Simulation summary

At the r²SCAN level, fluorite-type PtAl₂ (temp. 300 K) shows a third- to second-order force ratio F_3/F_2 in percent at classical thermal displacements of 21, a 100 × τ_4ph⁻¹/τ_total⁻¹ for heat-carrying modes of 16 and a Wigner coherence term as a percentage of total κ_L of 1. At the r²SCAN+U level, Y₂CoGeO₆ (space group P2₁/c, no. 14) (temp. 600 K) shows a third- to second-order force ratio F_3/F_2 in percent at classical thermal displacements of 19, a 100 × τ_4ph⁻¹/τ_total⁻¹ for heat-carrying modes of 10 and a Wigner coherence term as a percentage of total κ_L of 23. According to r²SCAN, Sr₅(O₂)(PO₄)₃ (space group P6₃/m, no. 176) (temp. 300 K) has a third- to second-order force ratio F_3/F_2 in percent at classical thermal displacements of 14, a 100 × τ_4ph⁻¹/τ_total⁻¹ for heat-carrying modes of 16 and a Wigner coherence term as a percentage of total κ_L of 32. At the r²SCAN+U level, CrNbO₄ (space group C2/m, no. 12) (temp. 300 K) shows a third- to second-order force ratio F_3/F_2 in percent at classical thermal displacements of 13, a 100 × τ_4ph⁻¹/τ_total⁻¹ for heat-carrying modes of 3 and a Wigner coherence term as a percentage of total κ_L of 2. According to r²SCAN, alpha-GaO(OH) (space group Pnma) (at 300 K) has a third- to second-order force ratio F_3/F_2 in percent at classical thermal displacements of 16, a 100 × τ_4ph⁻¹/τ_total⁻¹ for heat-carrying modes of 4 and a Wigner coherence term as a percentage of total κ_L of 3. According to r²SCAN, CuGaS₂ (space group Pmn2₁, no. 31) (temp. 300 K) has a third- to second-order force ratio F_3/F_2 in percent at classical thermal displacements of 21, a 100 × τ_4ph⁻¹/τ_total⁻¹ for heat-carrying modes of 16 and a Wigner coherence term as a percentage of total κ_L of 3. At the r²SCAN+U+rVV10 level, CoO2 (space group C2/m) (at 600 K) shows a third- to second-order force ratio F_3/F_2 in percent at classical thermal displacements of 17, a 100 × τ_4ph⁻¹/τ_total⁻¹ for heat-carrying modes of 10 and a Wigner coherence term as a percentage of total κ_L of 0.00. According to r²SCAN+U, SrVO3 (space group P-1) (at 600 K) has a third- to second-order force ratio F_3/F_2 in percent at classical thermal displacements of 22, a 100 × τ_4ph⁻¹/τ_total⁻¹ for heat-carrying modes of 24 and a Wigner coherence term as a percentage of total κ_L of 30. According to r²SCAN+U, Sr₆MnIn(BO₃)₆ (space group P-1, no. 2) (temp. 300 K) has a third- to second-order force ratio F_3/F_2 in percent at classical thermal displacements of 14, a 100 × τ_4ph⁻¹/τ_total⁻¹ for heat-carrying modes of 5 and a Wigner coherence term as a percentage of total κ_L of 16. At the r²SCAN+rVV10 level, HgAl2Te4 (space group I-4) (at 600 K) shows a third- to second-order force ratio F_3/F_2 in percent at classical thermal displacements of 28, a 100 × τ_4ph⁻¹/τ_total⁻¹ for heat-carrying modes of 23 and a Wigner coherence term as a percentage of total κ_L of 9. According to r²SCAN, SrZrGe₂O₇ (space group C2, no. 5) (temp. 300 K) has a third- to second-order force ratio F_3/F_2 in percent at classical thermal displacements of 15, a 100 × τ_4ph⁻¹/τ_total⁻¹ for heat-carrying modes of 20 and a Wigner coherence term as a percentage of total κ_L of 15. According to r²SCAN+rVV10, Sr2CuO2Br2 (space group I4/mmm) (at 300 K) has a third- to second-order force ratio F_3/F_2 in percent at classical thermal displacements of 18, a 100 × τ_4ph⁻¹/τ_total⁻¹ for heat-carrying modes of 7 and a Wigner coherence term as a percentage of total κ_L of 3. According to r²SCAN+rVV10, BaSrMgBi₂ (space group Cmc2₁, no. 36) (temp. 600 K) has a third- to second-order force ratio F_3/F_2 in percent at classical thermal displacements of 27, a 100 × τ_4ph⁻¹/τ_total⁻¹ for heat-carrying modes of 19 and a Wigner coherence term as a percentage of total κ_L of 12. At the r²SCAN level, BaZnB2O5 (space group C2) (at 300 K) shows a third- to second-order force ratio F_3/F_2 in percent at classical thermal displacements of 14, a 100 × τ_4ph⁻¹/τ_total⁻¹ for heat-carrying modes of 19 and a Wigner coherence term as a percentage of total κ_L of 7. At the r²SCAN level, Na₄TiO₄ (space group P-1, no. 2) (temp. 300 K) shows a third- to second-order force ratio F_3/F_2 in percent at classical thermal displacements of 18, a 100 × τ_4ph⁻¹/τ_total⁻¹ for heat-carrying modes of 8 and a Wigner coherence term as a percentage of total κ_L of 15. According to r²SCAN+rVV10, Sn2S3 (space group P21/m) (at 600 K) has a third- to second-order force ratio F_3/F_2 in percent at classical thermal displacements of 26, a 100 × τ_4ph⁻¹/τ_total⁻¹ for heat-carrying modes of 17 and a Wigner coherence term as a percentage of total κ_L of 19. According to r²SCAN+U, Mg₂NiF₆ (space group P4₂/mnm, no. 136) (temp. 600 K) has a third- to second-order force ratio F_3/F_2 in percent at classical thermal displacements of 28, a 100 × τ_4ph⁻¹/τ_total⁻¹ for heat-carrying modes of 14 and a Wigner coherence term as a percentage of total κ_L of 14. According to r²SCAN, BaCaGe (space group P4/nmm, no. 129) (temp. 600 K) has a third- to second-order force ratio F_3/F_2 in percent at classical thermal displacements of 25, a 100 × τ_4ph⁻¹/τ_total⁻¹ for heat-carrying modes of 27 and a Wigner coherence term as a percentage of total κ_L of 14. At the r²SCAN level, Y₂Cu(SO₄)₂(TeO₃)₂ (space group P-1, no. 2) (temp. 600 K) shows a third- to second-order force ratio F_3/F_2 in percent at classical thermal displacements of 19, a 100 × τ_4ph⁻¹/τ_total⁻¹ for heat-carrying modes of 26 and a Wigner coherence term as a percentage of total κ_L of 36. At the r²SCAN+U level, Ba₃Fe₃TaSi₂O₁₄ (space group P321, no. 150) (temp. 300 K) shows a third- to second-order force ratio F_3/F_2 in percent at classical thermal displacements of 16, a 100 × τ_4ph⁻¹/τ_total⁻¹ for heat-carrying modes of 9 and a Wigner coherence term as a percentage of total κ_L of 21. According to r²SCAN, kyawthuite (BiSbO4) (space group C2/c) (at 300 K) has a third- to second-order force ratio F_3/F_2 in percent at classical thermal displacements of 14, a 100 × τ_4ph⁻¹/τ_total⁻¹ for heat-carrying modes of 6 and a Wigner coherence term as a percentage of total κ_L of 6. According to r²SCAN, LiLa₂VO₆ (space group P-1, no. 2) (temp. 300 K) has a third- to second-order force ratio F_3/F_2 in percent at classical thermal displacements of 15, a 100 × τ_4ph⁻¹/τ_total⁻¹ for heat-carrying modes of 5 and a Wigner coherence term as a percentage of total κ_L of 12. According to r²SCAN+U, SrNiPuO₆ (space group C2/c, no. 15) (temp. 600 K) has a third- to second-order force ratio F_3/F_2 in percent at classical thermal displacements of 21, a 100 × τ_4ph⁻¹/τ_total⁻¹ for heat-carrying modes of 9 and a Wigner coherence term as a percentage of total κ_L of 16. According to r²SCAN+U, Mn₆OF₁₁ (space group C2, no. 5) (temp. 300 K) has a third- to second-order force ratio F_3/F_2 in percent at classical thermal displacements of 24 and a 100 × τ_4ph⁻¹/τ_total⁻¹ for heat-carrying modes of 13. According to r²SCAN, Sc(TeO₃)F (space group Pnna, no. 52) (temp. 600 K) has a third- to second-order force ratio F_3/F_2 in percent at classical thermal displacements of 24, a 100 × τ_4ph⁻¹/τ_total⁻¹ for heat-carrying modes of 17 and a Wigner coherence term as a percentage of total κ_L of 50. At the r²SCAN level, Zn3Ga2Cr12S24 (space group I-4m2) (at 600 K) shows a third- to second-order force ratio F_3/F_2 in percent at classical thermal displacements of 22, a 100 × τ_4ph⁻¹/τ_total⁻¹ for heat-carrying modes of 7 and a Wigner coherence term as a percentage of total κ_L of 6. At the r²SCAN level, Ho2O3 (space group C2/m) (at 300 K) shows a third- to second-order force ratio F_3/F_2 in percent at classical thermal displacements of 15, a 100 × τ_4ph⁻¹/τ_total⁻¹ for heat-carrying modes of 13 and a Wigner coherence term as a percentage of total κ_L of 11. According to r²SCAN+U+rVV10, CdCl2-type CoCl2 (space group R-3m) (at 600 K) has a third- to second-order force ratio F_3/F_2 in percent at classical thermal displacements of 28, a 100 × τ_4ph⁻¹/τ_total⁻¹ for heat-carrying modes of 14 and a Wigner coherence term as a percentage of total κ_L of 7. According to r²SCAN+rVV10, ordered Cd₀.₅Zn₀.₅Te (space group P3m1, no. 156) (temp. 300 K) has a third- to second-order force ratio F_3/F_2 in percent at classical thermal displacements of 23, a 100 × τ_4ph⁻¹/τ_total⁻¹ for heat-carrying modes of 25 and a Wigner coherence term as a percentage of total κ_L of 1. At the r²SCAN+U level, MgNiSnO₄ (space group Imma, no. 74) (temp. 300 K) shows a third- to second-order force ratio F_3/F_2 in percent at classical thermal displacements of 15, a 100 × τ_4ph⁻¹/τ_total⁻¹ for heat-carrying modes of 3 and a Wigner coherence term as a percentage of total κ_L of 1. According to r²SCAN+rVV10, SrLaAgSe₃ (space group Pnma, no. 62) (temp. 300 K) has a third- to second-order force ratio F_3/F_2 in percent at classical thermal displacements of 22, a 100 × τ_4ph⁻¹/τ_total⁻¹ for heat-carrying modes of 7 and a Wigner coherence term as a percentage of total κ_L of 12. At the r²SCAN+U level, 2H-AgCoO₂ (space group P6₃/mmc, no. 194) (temp. 600 K) shows a third- to second-order force ratio F_3/F_2 in percent at classical thermal displacements of 20, a 100 × τ_4ph⁻¹/τ_total⁻¹ for heat-carrying modes of 13 and a Wigner coherence term as a percentage of total κ_L of 0.00.